Simulation summary

Q: What does DFT (r2SCAN) give for an O atom (bonded to 2 In and 2 Ga; 2.71 Å from the defect) at interstitial H (charge +1; as a hydroxyl; nearest metals Ga at 2.5 Å, Ga at 2.6 Å, In at 2.7 Å, In at 3.0 Å and In at 3.0 Å) in amorphous In-Ga oxide (In:Ga = 1:1) (remark: such values missed their lab check; a learned potential made the glass; the sign means little, as η is near 1)?
A: The NQCC C_Q for ¹⁷O is -2.93 MHz and the EFG tensor asymmetry is 0.90.

Q: What does HSE06 on r²SCAN geometries give for an O atom (bonded to 1 In and 2 Ga; 3.05 Å from the defect) at an O vacancy holding one H (charge +1; as H on metal; the missing O was bonded to 2 Ga and 1 Zn; nearest metals Ga at 1.7 Å, Zn at 1.8 Å, Ga at 2.8 Å, Zn at 3.4 Å and Ga at 3.7 Å) in low-density amorphous InGaZnO₄ (5.24 g/cm³) (remark: such values missed their lab check; a learned potential made the glass; the structure isn't a minimum in HSE06; includes a lasting rearrangement of the glass)?
A: The NQCC C_Q for ¹⁷O is 4.79 MHz.

Task: estimate the LAK on r²SCAN geometries result for an O atom (bonded to 1 In and 3 Zn; 3.07 Å from the defect) at an O vacancy (charge 0; the missing O was bonded to 4 Zn; nearest metals Zn at 1.5 Å, Zn at 1.9 Å, Zn at 2.2 Å, Zn at 2.3 Å and Zn at 3.3 Å) in amorphous indium zinc oxide with an atomic In:Zn ratio of 1:3 (remark: such values missed their lab check; a learned potential made the glass; includes a lasting rearrangement of the glass).
Answer: NQCC C_Q for ¹⁷O -0.83 MHz

Q: What does HSE06 on r²SCAN geometries give for an O atom (bonded to 3 In and 1 Ga; to 4 In without the defect; 2.92 Å from the defect) at an O vacancy holding one H (charge +1; as H on metal; the missing O was bonded to 1 In, 1 Ga and 1 Zn; nearest metals Zn at 1.7 Å, In at 2.1 Å, Ga at 2.5 Å, Ga at 3.0 Å and Zn at 3.6 Å) in amorphous In-Ga-Zn oxide (In:Ga:Zn = 2:1:1) (remark: such values missed their lab check; a learned potential made the glass; includes a lasting rearrangement of the glass)?
A: The NQCC C_Q for ¹⁷O is 3.80 MHz.

Q: What does LAK on r²SCAN geometries give for an O atom (bonded to 3 Zn; 2.89 Å from the defect) at an O vacancy (charge 0; the missing O was bonded to 1 Ga and 3 Zn; nearest metals Zn at 1.5 Å, Ga at 1.5 Å, Zn at 2.0 Å, Zn at 2.3 Å and Zn at 3.4 Å) in amorphous In-Ga-Zn oxide (In:Ga:Zn = 1:3:6) (remark: such values missed their lab check; a learned potential made the glass)?
A: The NQCC C_Q for ¹⁷O is 2.67 MHz.

Task: estimate the HSE06 on r²SCAN geometries result for an O atom (bonded to 2 In and 1 Zn at 1.93 to 2.22 Å) in amorphous multicomponent oxide with In, Ga and Zn cations in a mole ratio of 1:2:1 (non-defective cell, melt-quench realization 4) (remark: such values missed their lab check; a learned potential made the glass).
Answer: NQCC C_Q for ¹⁷O 2.95 MHz

Q: What does DFT (r2SCAN) give for an O atom (bonded to 2 Ga and 2 Zn; 3.48 Å from the defect) at interstitial H (charge -1; as a hydroxyl; nearest metals Zn at 2.5 Å, Ga at 2.9 Å, In at 2.9 Å, Ga at 2.9 Å and In at 3.0 Å) in amorphous multicomponent oxide with In, Ga and Zn cations in a mole ratio of 3:1:2 (remark: such values missed their lab check; a learned potential made the glass; it may ionize in a larger cell; metals trap two of the electrons, and in HSE06 such forms are almost never as stable as charge +1; the sign means little, as η is near 1)?
A: The NQCC C_Q for ¹⁷O is -2.73 MHz and the EFG tensor asymmetry is 0.97.

Q: What does r²SCAN with semicore states give for an O atom (bonded to 1 In and 3 Zn at 1.92 to 2.18 Å) in amorphous In-Ga-Zn oxide (In:Ga:Zn = 5:1:6) (defect-free, quenched sample 2) (remark: such values missed their lab check; a learned potential made the glass)?
A: The NQCC C_Q for ¹⁷O is -2.27 MHz.